Calculated properties

At the r2SCAN+rVV10 level, a sheet of graphite (C) in P63/mmc (2 layers) shows a mean distance to the closest neighbouring atom of 1.419 Å, a height difference Δz between the highest and lowest atoms of 3.389 Å and an average spacing between neighboring layers of 3.389 Å. At the DFT (PBEsol) level, the HfNTi(100) surface in Cmmm, No. 65 (10.4 Å thick film) shows a mean distance to the closest neighbouring atom of 2.107 Å, a distance between the top and bottom atomic planes of the slab of 9.443 Å and a separation of the closest pair of atoms of 2.002 Å. According to DFT (PBE), the AlGaO$_{6}$Te(100) surface in P-42$_{1}$m, No. 113 (9.1 Å thick film) has a mean distance to the closest neighbouring atom of 1.898 Å, a distance between the top and bottom atomic planes of the slab of 8.928 Å and a separation of the closest pair of atoms of 1.782 Å. At the DFT (PBEsol) level, the MgPb(001) surface in Pmma, No. 51 (10.7 Å thick film) shows a mean distance to the closest neighbouring atom of 3.149 Å, a distance between the top and bottom atomic planes of the slab of 7.927 Å and a separation of the closest pair of atoms of 3.125 Å. According to DFT (PBEsol), the L10 PdPt(110) surface in P4/mmm, No. 123 (13.6 Å thick film) has a mean distance to the closest neighbouring atom of 2.719 Å, a distance between the top and bottom atomic planes of the slab of 11.79 Å and a separation of the closest pair of atoms of 2.677 Å. At the DFT (PBE) level, the (100) surface of ZrO2 in P42/nmc (7.2 Å film) shows a mean distance to the closest neighbouring atom of 2.022 Å, a distance between the top and bottom atomic planes of the slab of 5.698 Å and a separation of the closest pair of atoms of 2.005 Å. According to PBE+D3(BJ), a sheet of BiSbSTe2 in R3m (1 layer) has a mean distance to the closest neighbouring atom of 2.925 Å, a height difference Δz between the highest and lowest atoms of 7.258 Å and a lattice parameter a of 4.166 Å. According to DFT-LDA, the Mn$_{3}$Pt(10-10) surface in P6$_{3}$/mmc, No. 194 (8.9 Å thick film) (remark: doubtful) has a mean distance to the closest neighbouring atom of 2.328 Å, a distance between the top and bottom atomic planes of the slab of 7.213 Å and a separation of the closest pair of atoms of 2.234 Å. At the DFT (PBE) level, the ordered ZnSe$_{0.4}$Te$_{0.6}$(11-20) surface in R3m, No. 160 (4.3 Å thick film) shows a mean distance to the closest neighbouring atom of 2.501 Å, a distance between the top and bottom atomic planes of the slab of 2.782 Å and a separation of the closest pair of atoms of 2.400 Å. At the DFT (PBEsol) level, the (11-20) surface of AlBNSb in R3m (8.5 Å film) shows a mean distance to the closest neighbouring atom of 1.785 Å, a distance between the top and bottom atomic planes of the slab of 7.824 Å and a separation of the closest pair of atoms of 1.413 Å. According to DFT (PBE), the ordered W$_{0.5}$Mo$_{0.5}$(001) surface in P2$_{1}$/m, No. 11 (5.2 Å thick film) has a mean distance to the closest neighbouring atom of 2.532 Å, a distance between the top and bottom atomic planes of the slab of 3.528 Å and a separation of the closest pair of atoms of 2.532 Å. At the DFT (PBE) level, the O$_{4}$TiV(010) surface in Cmmm, No. 65 (6.6 Å thick film) shows a mean distance to the closest neighbouring atom of 1.851 Å, a distance between the top and bottom atomic planes of the slab of 5.905 Å and a separation of the closest pair of atoms of 1.784 Å. At the DFT (PBEsol) level, the (10-10) surface of wurtzite InP in P63mc (3.6 Å film) shows a mean distance to the closest neighbouring atom of 2.483 Å, a distance between the top and bottom atomic planes of the slab of 1.837 Å and a separation of the closest pair of atoms of 2.483 Å. At the DFT (PBE) level, the L11 CuPt(10-10) surface in R-3m, No. 166 (3.9 Å thick film) shows a mean distance to the closest neighbouring atom of 2.571 Å, a distance between the top and bottom atomic planes of the slab of 2.416 Å and a separation of the closest pair of atoms of 2.550 Å. At the DFT (PBE) level, the ordered In$_{0.6}$Al$_{0.4}$P$_{0.6}$As$_{0.4}$(11-20) surface in R3m, No. 160 (8.3 Å thick film) shows a mean distance to the closest neighbouring atom of 2.477 Å, a distance between the top and bottom atomic planes of the slab of 7.285 Å and a separation of the closest pair of atoms of 2.339 Å. At the DFT (PBEsol) level, the (010) surface of Ga2InP2As in Imm2 (6.0 Å film) shows a mean distance to the closest neighbouring atom of 2.401 Å, a distance between the top and bottom atomic planes of the slab of 4.621 Å and a separation of the closest pair of atoms of 2.350 Å. According to DFT (PBE), the In$_{2}$N$_{5}$Sc$_{2}$Y(110) surface in I4mm, No. 107 (9.4 Å thick film) has a mean distance to the closest neighbouring atom of 2.243 Å, a distance between the top and bottom atomic planes of the slab of 7.243 Å and a separation of the closest pair of atoms of 2.143 Å. At the DFT (PBEsol) level, the (11-20) surface of AuAlO2 in R-3m (5.8 Å film) shows a mean distance to the closest neighbouring atom of 1.874 Å, a distance between the top and bottom atomic planes of the slab of 4.468 Å and a separation of the closest pair of atoms of 1.779 Å. At the DFT (PBEsol) level, the CoCu$_{2}$Ni(100) surface in I-4m2, No. 119 (7.1 Å thick film) shows a mean distance to the closest neighbouring atom of 2.411 Å, a distance between the top and bottom atomic planes of the slab of 5.363 Å and a separation of the closest pair of atoms of 2.385 Å. At the DFT (PBEsol) level, the N$_{2}$ScY(010) surface in C2/m, No. 12 (6.6 Å thick film) shows a mean distance to the closest neighbouring atom of 2.116 Å, a distance between the top and bottom atomic planes of the slab of 4.996 Å and a separation of the closest pair of atoms of 2.042 Å. At the DFT (PBEsol) level, the AuIn$_{2}$Sn$_{2}$(010) surface in Fmm2, No. 42 (9.7 Å thick film) shows a mean distance to the closest neighbouring atom of 2.991 Å, a distance between the top and bottom atomic planes of the slab of 7.412 Å and a separation of the closest pair of atoms of 2.835 Å. According to DFT-LDA, the AsInPd$_{2}$(100) surface in Pmn2$_{1}$, No. 31 (5.3 Å thick film) has a mean distance to the closest neighbouring atom of 2.491 Å, a distance between the top and bottom atomic planes of the slab of 3.474 Å and a separation of the closest pair of atoms of 2.425 Å. According to DFT-LDA, the (001) surface of MgAg2 in Immm (4.4 Å film) has a mean distance to the closest neighbouring atom of 2.800 Å, a distance between the top and bottom atomic planes of the slab of 2.833 Å and a separation of the closest pair of atoms of 2.800 Å. According to DFT (PBE), the InN$_{5}$Sc$_{2}$Y$_{2}$(100) surface in C2/m, No. 12 (4.8 Å thick film) has a mean distance to the closest neighbouring atom of 2.091 Å, a distance between the top and bottom atomic planes of the slab of 3.646 Å and a separation of the closest pair of atoms of 2.025 Å.